With GGA-PBEsol, we obtain for the Hf_Zn defect in chalcopyrite zinc silicon arsenide (10% Hf-doped) a total spin moment per cell of 1.98 μ_B and a maximum spin magnetic moment on a single atom of 0.612 μ_B.

Calculations on the V_Bi⁰ defect in Ti₃Bi (No. 223) (32 atoms/cell) with GGA-PBEsol yield a N(E) within ~0.4 eV of E_F of 1.593 states/eV per atom.

Calculations on V3Se3S (Cm) with GGA-PBEsol (remark: doubtful: it relaxed to a cell whose proportions differ from the given one's by over 8%) yield a formation energy of -0.88 eV atom⁻¹.

Calculations on the V_Zn⁰ defect (site 1 of 2) in CaPt₂Zn (No. 12) (36 atoms/cell) with r²SCAN yield a mean outward relaxation of the nearest neighbours around the defect of 0.012 Å and a largest host-atom relaxation distance of 0.063 Å.

Calculations on a (11-20) film of CoNiCu₃ (~7 Å thick, outermost Co replaced by Ru) with HSE yield a computed band gap E_g of 0.00 eV.

With r²SCAN, we obtain for the Ta_Sr defect (17-fold site) in Sr₃Zn₁₁ (No. 71) (16.7% Ta-doped) a N(E) within ~0.4 eV of E_F of 0.365 states/eV per atom.

Calculations on the Fe_Co defect (site 2 of 4) in Mn₃Co₇Pt₂ (No. 6) (1 of 14 replaced) with PBEsol+DMFT yield a largest long-lived d-shell local moment in the paramagnetic state of 2.870 μ_B and a largest instantaneous d-shell magnetic moment of 3.235 μ_B.

With BLYP, we obtain for the (010) face of NbPd₂ (No. 71) (thickness t = 9.8 Å) (remark: doubtful: it includes the strain energy of another functional's geometry) a specific surface energy of 1.76 J/m^2.